With PBEsol, we obtain for a (11$\bar{2}$0)-oriented surface of TiMoN$_2$ (P$\bar{6}$m2) (7.1 Å thick) an average nearest-neighbor distance of 2.054 Å, a geometric slab thickness excluding atomic radii of 5.602 Å and a shortest interatomic distance d$_{min}$ of 1.965 Å. With PBEsol, we obtain for a (001)-oriented surface of NbS$_2$ (I4$_1$/amd) (7.2 Å thick) an average nearest-neighbor distance of 2.376 Å, a geometric slab thickness excluding atomic radii of 5.075 Å and a shortest interatomic distance d$_{min}$ of 2.306 Å. With PBE, we obtain for a (110)-oriented surface of LaAlGe (I4$_1$md) (6.2 Å thick) an average nearest-neighbor distance of 2.696 Å, a geometric slab thickness excluding atomic radii of 4.481 Å and a shortest interatomic distance d$_{min}$ of 2.472 Å. Calculations on a (110)-oriented surface of ordered TiGa$_{0.5}$Al$_{0.5}$ (Pmmm) (9.2 Å thick) with PBEsol yield an average nearest-neighbor distance of 2.742 Å, a geometric slab thickness excluding atomic radii of 7.050 Å and a shortest interatomic distance d$_{min}$ of 2.725 Å.